First-principles data

Q: What does HISS give for a magnesium–magnesium defect pair (Mg(Si)–Mg(Si)) in 4H-SiC (Si(k) and Si(k) sites, total magnetization 2 μ_B (q = -2) and 1 μ_B (q = -3)) (remark: the spin is unsure; the pair isn't bound at some charges; such barriers missed their lab check, and real ones can be far lower)?
A: The ΔEb for e⁻ capture (Marcus), initial charge state -2 is 1.28 eV and the Marcus hole-capture barrier, q = -3 is 0.81 eV.

Q: What does r2SCAN ΔSCF give for an In atom (neighbours O at 2.06, 2.18, 2.20, 2.20 and 2.55 Å; H at 1.87 Å; nearest metal In at 3.14 Å; 1.87 Å from the defect) at an O vacancy holding two H (charge 0; as two H on metals; the missing O was bonded to 4 In; nearest metals In at 2.1 Å, In at 2.2 Å, In at 2.3 Å, In at 2.4 Å and Ga at 3.2 Å) in amorphous In-Ga-Zn oxide (In:Ga:Zn = 4:1:1) (remark: not checked against measurements; a learned potential made the glass)?
A: The In 3d binding energy relative to the average for indium in the defect-free film is 0.19 eV.

Task: estimate the PBEsol result for the band of the antisymmetric Si-C stretch of CH3 bonded to Si (mixed with the rock of CH3 bonded to Si; 3 modes per cell) on α-cristobalite SiO2(101) with 2.4 OSiMe3 and 2.4 OH per nm² (1.6 nm² cell) (remark: such values missed their lab check in r2SCAN+rVV10; one of several forms of this termination; less sure, as it couples to atoms that were held).
Answer: intensity-weighted mean harmonic frequency 671 cm⁻¹

Q: What does optB88-vdW//rev-vdW-DF2 give for AlCl3 on Al3Ti(110) with Al termination and an F precoverage of 15.0 per nm² (slab cell with a surface area of 1.4 nm²) (remark: the same calculation in rev-vdW-DF2 missed its lab check on clean surfaces; the surface itself rearranges; the layer rearranges into a lower form than its reference; an adsorbed state may be short-lived; may include a further rebuilding of the surface; it binds differently on the clean surface)?
A: The adsorption energy relative to that on the clean surface (positive = destabilized) is 0.78 eV.

Task: estimate the HSE06 ΔSCF on r2SCAN geometries result for scandium on the lanthanum site (Sc(La)) in hexagonal La2O3 in P-3m1 (charge 0, atom: O with 1 Sc at 2.02 Å and 3 La at 2.38 Å, 2.0 Å from the defect) (remark: such values missed their lab check).
Answer: O 1s core-level shift relative to the same site in the perfect crystal 0.45 eV and O 1s core-level binding energy shift relative to the average over O sites in the perfect crystal 0.58 eV

Q: What does HSE06-D3(BJ)//r2SCAN+rVV10 give for the etch step NF3(g) → F (on 1 Mg) + NF2 (on 3 Mg and 1 O), with the surface's O-Mg and Mg-O parted (NF3 breaking its N-F bond) on bare MgO(100) (1.41 nm² cell) (remark: not checked against measurements)?
A: The ΔE_ads prior to reaction (< 0 when bound) is -0.29 eV and the energy of reaction (infinitely separated reactants to product) is -0.61 eV.

Task: estimate the DD-r2SCAN result for a hydrogen–vacancy defect pair (H(i)–v(Se)) in zinc-blende ZnSe in F-43m (most favourable atomic arrangement for each defect charge) (remark: not checked against measurements).
Answer: relaxation volume in charge state -1 with the Fermi level at the valence band maximum -17.7 Å³, ΔV_rel (q = -1, EF = EC) -28.9 Å³, minimum dE_f/dε over defect orientations for biaxial tensile strain in the (001) plane, q = -1, EF at the VBM 8 meV/%, maximum dE_f/dε over defect orientations for biaxial tensile strain in the (001) plane, q = -1, EF at the VBM 167 meV/%, lowest slope of formation energy vs. tensile strain among defect orientations, uniaxial stress along [110], charge -1, Fermi level at the valence band maximum 4 meV/% and maximum strain derivative of the defect formation energy over orientations, uniaxial tension along [110], charge state -1, Fermi level at the VBM 86 meV/%

Task: estimate the r2SCAN+rVV10 result for Ca/Ta co-substituted Pca2₁ ZrO2 (Ca on 6.25% of cation sites, Ta on 12.5% of cation sites) (fully relaxed, one Zr26Ta4Ca2O64 SQS, uniform shift-across (SA) switching path through Pbcm, O passing through the cation planes).
Answer: average relative displacement of anions and cations on polarization reversal 0.720 Å and mean effective charge of an anion over its switching displacement -2.02 e